DFT results

corundum (Al2O3), Pt incorporated on the Al sublattice, charge -1, spin 1, about C3 symmetry, nucleus: O with 3 Al at 1.79 to 1.92 Å and 1 Pt at 2.09 Å, 2.09 Å from the atom with the most spin, mean of 3 alike / HSE06 hybrid DFT / ¹⁷O HFC principal value A_ii (lowest in magnitude) -24.4 MHz / principal component of A(¹⁷O) with the second-largest magnitude -24.7 MHz / principal component of A(¹⁷O) with the largest absolute value -50.4 MHz / core-polarization contribution to the ¹⁷O isotropic hyperfine coupling constant 6.33 MHz
monoclinic HfO2, defect pair of Zr incorporated on the Hf sublattice and Ti incorporated on the Hf sublattice, charge +1, spin 1/2, about C1 symmetry, nucleus: O with 1 Zr at 2.03 Å and 2 Hf at 2.07 to 2.15 Å, 2.75 Å from the atom with the most spin / HSE06 hybrid DFT / ¹⁷O HFC principal value A_ii (lowest in magnitude) 0.18 MHz / principal component of A(¹⁷O) with the second-largest magnitude 0.37 MHz / principal component of A(¹⁷O) with the largest absolute value -18.8 MHz / core-polarization contribution to the ¹⁷O isotropic hyperfine coupling constant 5.25 MHz